{"compound": "L12 Cu₃Pt", "method": "PBE", "remark": "doubtful", "density [g/cm³]": 12.36}
{"compound": "wurtzite indium nitride", "system": "+3% uniaxial strain along [0001]", "method": "GFN1-xTB (tight binding)", "lowest optical phonon at the zone centre (negative if imaginary) [cm⁻¹]": 69.43}
{"compound": "hafnium disulfide", "system": "two-dimensional structure", "method": "rSCAN", "electron affinity [eV]": 5.09}
{"compound": "Al₃GaP₃As", "space_group": "Cm", "method": "GFN1-xTB (tight binding)", "volume [Å³ per atom]": 21.7}
{"compound": "GeSiO₄", "space_group": "C2", "system": "+2% biaxial strain in the (010) plane", "method": "HSE06", "calculated band gap [eV]": 5.55}
{"compound": "MoCrSi2S2", "space_group": "P2/m", "method": "LDA", "remark": "not the ground state", "net moment [μB per atom]": 0.11}
{"compound": "wurtzite aluminum nitride", "space_group": "P6₃mc", "system": "at 12 GPa", "method": "HSEsol", "calculated band gap [eV]": 5.85, "observed": "AlN (2H, P63mc) at ambient pressure: band gap = 6.2 eV (direct)"}
{"compound": "TaSiCSn", "space_group": "Pmm2", "system": "-1.5% uniaxial strain along [001]", "method": "PBE", "volume [Å³ per atom]": 17.0}